Computed values

| Compound | System | Method | Remark | Stable charge state for EF from EV to EC in Si0.75Ge0.25 [e] |
|---|---|---|---|---|
| Si dangling bond (backed by two Si and one O) with Al in place of the Si near the interface of SiO2 on Si0.75Ge0.25(001) strained to Si | at a depth of 0.8 Å in the Si0.75Ge0.25 from interface 2 | HSE06 | one site in one model; shallow levels aren't counted | 0.00 |